{"compound": "thermal ALD of NiSi2 on Si-terminated NiSi2(111) using Ni(allyl)Cp followed by SiH4", "system": "doses: 10 Pa for 2 s then 100 Pa for 10 s, with 5 s purges", "method": "a mean-field microkinetic model on r2SCAN+rVV10//rev-vdW-DF2 (worse than guessing on published processes)", "remark": "this model missed its lab check; growth from the precursor alone may be false; the model has no sink for the precursor's carbon, so any that stays limits growth; self-limited growth", "net Ni growth per cycle (400 °C) [atoms/nm²]": 7.8, "net Si growth per cycle (400 °C) [atoms/nm²]": 16}